First-principles data

We ran LDA on C4H5ClN2O4 in P21/c (at 4.5 GPa) (remark: doubtful) and found that its hole effective mass (harmonic mean over directions) is 6.011 m_0.
When C6FI2N3O6 in C2 is calculated with r2SCAN+D3(BJ), the hole effective mass (harmonic mean over directions) is 4.367 m_0.
We ran r2SCAN on Y4Hf3Ti3O18 in Cm (remark: doubtful) and found that its hole effective mass (harmonic mean over directions) is 1.424 m_0.
We ran vdW-DF3-opt2 on BaPbZn2O2S2 in P3m1 (remark: doubtful) and found that its hole effective mass (harmonic mean over directions) is 1.254 m_0.